| crystal | space group | theory | result |
|---|---|---|---|
| tetragonal RuIrScB₂ | I-4m2, No. 119 | HSE06 | theoretical bandgap energy 0.0 eV |
| monoclinic Al₇Cu₆Pt | P2/m, No. 10 | HSE06 | DOS within ~0.4 eV of E_F 0.206 states/eV per atom |